Formula & Case & Functional & Remark & Result \\
\hline
a-SiCN:H (39 at.% H, Si36N22C28H54) & reaction Si-N + NH3 → Si-NH2 + H-N of one molecule with one Si-N bond, at one 1.72 Å bond picked as typical, with the attacked Si bonded to 3 N and 1 C, and the leaving N to 1 H and 2 Si at angles of 118° and 128° to the bond, with the molecule beside it, before it reacts & r2SCAN+rVV10 & the glass is a bond-switching model & Bader charge of the attacked Si 3.05 e; Bader charge of the leaving N -1.97 e; Bader charge of the molecule's N -1.18 e; Bader charge of the transferred H 0.40 e \\
carbon-doped oxide (SiCOH) with two CH3 for every three Si (amorphous Si27C18O45H54 model) & reaction Si-CH3 + CH3OH → Si-OCH3 + CH4 of one molecule with one Si-CH3 bond, unreacted molecule next to one representative bond, d(Si–C) = 1.85 Å, attacked Si bound to 3 O + 1 C, leaving C to 3 H + 1 Si, angles to the bond at C = 111°, 111°, 111° & r2SCAN+rVV10 & the glass is a bond-switching model & Bader charge of the attacked Si 3.16 e; Bader charge of the leaving C -0.79 e; Bader charge of the molecule's O -1.20 e; Bader charge of the transferred H 0.63 e \\
amorphous Si-O-C network in which 9% of the atoms are C and none are H (model stoichiometry Si42C10O64) & reaction Si-O + H2O → Si-OH + H-O of one molecule with one Si-O bond, at one 1.68 Å bond picked for a low transition state and for a low product, with the attacked Si bonded to 3 O and 1 C, and the leaving O to 2 Si at an angle of 125° to the bond, in the product & r2SCAN+rVV10 & the glass is a bond-switching model & Bader charge of the attacked Si 3.14 e; Bader charge of the leaving O -1.48 e; Bader charge of the molecule's O -1.47 e; Bader charge of the transferred H 0.66 e \\
amorphous Si2N2O & reaction Si-N + HBr → Si-Br + H-N of one molecule with one Si-N bond, at one 1.75 Å bond picked as typical, with the attacked Si bonded to 2 O and 2 N, and the leaving N to 3 Si at angles of 131° and 132° to the bond, before the molecule comes & r2SCAN+rVV10 & a learned potential made the glass & Bader charge of the attacked Si 3.18 e; Bader charge of the leaving N -2.27 e \\